Computed values

Crystal	Symmetry	Theory	Result
ordered Ba0.25Sr0.75Au	Im-3m	r2SCAN	shortest Ba–Au distance 3.34 Å; shortest Sr–Au distance 3.34 Å
Ga2Te3	Imm2	r²SCAN+SOC	hole-band spin splitting 4 meV; valence-band linear Rashba/Dresselhaus spin-splitting coefficient 0.23 eV Å; magnitude of the conduction-band spin splitting 38 meV
NaTl2USe4	P2/m	r²SCAN+rVV10	mh at 3° to the (001) plane normal 0.51 mₑ; hole effective mass along the b axis 2.1 mₑ; hole effective mass mh* at 3° from [100] 4.4 mₑ
W2TeSe2S	P3m1	r²SCAN+rVV10	mean Bader atomic volume of tungsten 14.5 Å³; mean Bader atomic volume of tellurium 27.2 Å³; mean Bader atomic volume of selenium 24.1 Å³; mean Bader atomic volume of sulfur 22.3 Å³
Rb3KSb2O5	Cm	r2SCAN	E_form -1.65 eV atom⁻¹
Bi2FeSnO6	P21/c	r²SCAN+U	splitting between the top valence band and the next same-spin band 0.72 eV
Sr2Pd5Cu5	Pmmm	r2SCAN	unscreened plasma energy of the conduction electrons 4.61 eV; lowest principal unscreened plasma frequency 4.33 eV; lowest plasmon energy 7.11 eV; localized surface plasmon resonance quality factor −ε1/ε2 at 633 nm 0.27; fraction of incident sunlight absorbed by an opaque specimen 42 %; T_vis of a 10 nm film 33 %
Y4Ag2AuGa	R-3m	r2SCAN	L* 71; a* value -1; b* (CIELAB color) 2; colour coordinate C* (CIELAB) 2